DFT results

| formula | system | functional | remark | result |
|---|---|---|---|---|
| amorphous In-Ga oxide (In:Ga = 1:2) | O atom (bonded to 3 Ga; 3.76 Å from the defect) at interstitial H (charge -1; as H on metal; nearest metals In at 1.8 Å, In at 2.0 Å, Ga at 2.7 Å, Ga at 2.9 Å and Ga at 3.0 Å) | HSE06 on r2SCAN geometries | such values missed their lab check; a learned potential made the glass; usually not the lowest form at this charge | quadrupole coupling C_Q of ¹⁷O 5.82 MHz |
| amorphous In-Ga-O with In:Ga = 3:1 | O atom (bonded to 4 In; 3.04 Å from the defect) at an O vacancy with one H 2.3 Å away (charge -1; as H on metal; the missing O was bonded to 4 In; the metals nearest to the vacant site are Ga at 1.6 Å, In at 2.2 Å, In at 2.3 Å, In at 2.6 Å and In at 3.7 Å) | DFT (r2SCAN) | such values missed their lab check; a learned potential made the glass; it may ionize in a larger cell; metals trap two of the electrons, and in HSE06 such forms are almost never as stable as charge +1 | quadrupole coupling C_Q of ¹⁷O 1.64 MHz; field-gradient asymmetry η 0.48 |
| amorphous In-Zn-O with In:Zn = 1:3 | O atom (bonded to 2 In and 2 Zn at 1.93 to 2.55 Å), quenched sample no. 7, free of defects | r2SCAN with semicore states | such values missed their lab check; a learned potential made the glass | quadrupole coupling C_Q of ¹⁷O -2.43 MHz |
| amorphous oxide with a metal composition of In:Ga:Zn = 1:4:1 | O atom (bonded to 1 In, 1 Ga and 1 Zn; 3.33 Å from the defect) at an O vacancy holding one H (charge +1; as H on metal; the missing O was bonded to 1 In and 2 Ga; nearest metals Ga at 2.1 Å, In at 2.5 Å, Ga at 2.6 Å, Ga at 3.2 Å and Ga at 3.4 Å) | HSE06 on r2SCAN geometries | such values missed their lab check; a learned potential made the glass | quadrupole coupling C_Q of ¹⁷O -4.25 MHz |
| amorphous In-Zn-O with In:Zn = 1:2 | O atom (bonded to 2 In and 1 Zn at 1.97 to 2.07 Å), quenched sample no. 3, free of defects | LAK on r2SCAN geometries | such values missed their lab check; a learned potential made the glass | quadrupole coupling C_Q of ¹⁷O 1.60 MHz |
| Ga2O3 with an amorphous structure | O atom (bonded to 3 Ga at 1.82 to 1.93 Å) (the 3rd highest in coupling of 3 such), quenched sample no. 5, free of defects | r2SCAN with semicore states | such values missed their lab check; a learned potential made the glass | quadrupole coupling C_Q of ¹⁷O 4.50 MHz |
| amorphous oxide with a metal composition of In:Ga:Zn = 2:1:2 | O atom (bonded to 3 In and 1 Zn; 2.45 Å from the defect) at an O vacancy with one H 2.1 Å away (charge -1; as H on metal; the missing O was bonded to 3 In and 1 Zn; the metals nearest to the vacant site are Zn at 1.7 Å, In at 1.7 Å, In at 2.1 Å, In at 2.6 Å and Zn at 3.6 Å) | HSE06 on r2SCAN geometries | such values missed their lab check; a learned potential made the glass; it may ionize in a larger cell; metals trap two of the electrons, and in HSE06 such forms are almost never as stable as charge +1 | quadrupole coupling C_Q of ¹⁷O -2.47 MHz |
| amorphous oxide with a metal composition of In:Ga:Zn = 4:1:1 | O atom (bonded to 2 In and 1 Ga; 3.13 Å from the defect) at an O vacancy (charge 0; the missing O was bonded to 2 In, 1 Ga and 1 Zn; nearest metals Zn at 1.7 Å, Ga at 1.7 Å, In at 2.4 Å, In at 2.4 Å and Ga at 3.3 Å) | LAK on r2SCAN geometries | such values missed their lab check; a learned potential made the glass | quadrupole coupling C_Q of ¹⁷O 5.16 MHz |